Calculations on S4 Te2 W3 in Cm with r2SCAN+D3(BJ) yield a calculated band gap of 0.93 eV.

Calculations on a neutral Sr vacancy (site 3 of 3) in Sr3CaFe4O12 in Amm2 (40-atom cell) with HISS (remark: doubtful) yield a net spin moment of the cell of 30 μB.